r²SCAN run on Si: the Si(001) surface with 2 P and 2 H added, structure b5d3bf finished: energy change from the start = -3.33 eV